First-principles data

| crystal | system | theory | minimum Ti-Ni internuclear distance [Å] | minimum Ti-Si internuclear distance [Å] | Bader charge on the titanium solute [e] | expansion normal to the boundary relative to the clean boundary [Å] |
|---|---|---|---|---|---|---|
| Ti substituting for Si at the (110) twin boundary in MnP-type NiSi | 1.47 solute atoms per nm² | r2SCAN | 2.42 | 2.49 | 1.42 | 0.03 |